| crystal | symmetry | theory | remark | computed bandgap [eV] |
|---|---|---|---|---|
| Pd13Te2 | P-1 | r²SCAN | - | 0.00 |
| Sr3AcMn2O8 | Amm2 | HSE | - | 0.00 |
| Rb3NaU3Se8 | C2/m | HSE | - | 2.23 |
| MgHfO3 | R3c | GW (G0W0@r2SCAN) | - | 7.67 |
| Na2AgMnCl6 | P1 | r2SCAN+U | - | 0.00 |
| Y4ZnAl | P4/mmm | r²SCAN | - | 0.00 |
| TiTaMn2Rh2Al2 | P-4m2 | r²SCAN | - | 0.00 |
| Mg2ZnO3 | P-3m1 | GW (G0W0@r2SCAN) | - | 5.93 |
| LaNdCu2O4 | P-3m1 | r²SCAN | 4f levels left out | 2.70 |
| RbAgH2Br4 | I222 | HSE | - | 4.29 |
| Hf2NiPdSn2 | Pm | r²SCAN | - | 0.27 |
| Pd4Pt3 | C2/m | HSE | - | 0.00 |